First-principles data

r2SCAN+SOC run on AlInAg2Zn2Zr2 (P-4m2, no. 115) finished: computed Eg = 0.00 eV
TASK run on NiRu2Y3 (P4/mmm, no. 123), (110) biaxial strain, ε = +1% finished: computed Eg = 0.00 eV
PBEsol0 run on CdScAsSe (R3m) finished: computed Eg = 3.06 eV
DFT-LDA run on MgZn2Te3 (C2221) finished: computed Eg = 1.47 eV
HSE run on HgSnSe (Cmme) finished: computed Eg = 0.00 eV
HSE run on CuKC2 (P4/mmm, no. 123) finished: computed Eg = 2.99 eV
HSE run on TaRuNiCu (Pmmm) finished: computed Eg = 0.00 eV
r²SCAN run on MgZn4Se3Te2 (Cm), -2% biaxial strain in the (001) plane finished: computed Eg = 1.76 eV
DD-RSH-CAM run on Li2KAsS4 (I-42m, no. 121) finished: computed Eg = 4.01 eV
HSE run on Ba2As (Fm-3m, no. 225) finished: computed Eg = 0.00 eV
GGA-PBEsol run on In2ZnCu2Se2S3 (Cm, no. 8) finished: computed Eg = 0.00 eV
HSE run on InTa4GeN2 (P-6m2, no. 187), at the lattice parameters of V4InGeN2 finished: computed Eg = 0.00 eV